Within DD-r²SCANH, InGaAl3P5 (indium gallium aluminum phosphide) [Imm2] is found to have a calculated minimum direct energy gap of 2.507 eV.
In the lab, unstrained CdSe (zincblende, F-43m) shows a band gap of 1.7 eV (300 K). Within HSE06 hybrid DFT, cubic cadmium selenide [F-43m] (+1.5% [110] uniaxial strain) is found to have a calculated minimum direct energy gap of 1.429 eV, an E_strained − E_unstrained of 0.891 meV atom⁻¹ and a σ (uniaxial, tension positive) of 0.691 GPa.
Within CAM-B3LYP, RbNa2As (rubidium sodium arsenide) [R-3m] is found to have a calculated minimum direct energy gap of 2.804 eV.
Within DFT-LDA, Na2PbI4 (sodium lead iodide) [Cmmm] (-1.2% (001) biaxial strain) is found to have a calculated minimum direct energy gap of 2.797 eV.